Computed values

wurtzite AlN (space group P63mc), Zr on Al's site next to interstitial N, charge +1, spin 1/2, about C1 symmetry, nucleus: N with 1 N at 1.34 Å, 2 Al at 1.87 to 1.91 Å and 1 Zr at 2.16 Å, part of the defect, 1.34 Å from the atom with the most spin / HSE06 hybrid DFT / isotropic part of the nitrogen-14 hyperfine tensor: 6.21 MHz / nitrogen-14 anisotropic hyperfine parameter (A∥ − a)/2: 15.2 MHz / net spin within the atom's Voronoi cell: 0.256 electrons / s-orbital spin population in the atom's PAW sphere: 0.005 electrons / p-projected spin magnetization within the atom's PAW sphere: 0.180 electrons